First-principles data

Crystal, Symmetry, Theory, Remark, r2SCAN adsorption energy difference (H2O minus NH3) [eV]
ScW2, Fd-3m, r2SCAN, +0.38 eV on another face, 0.074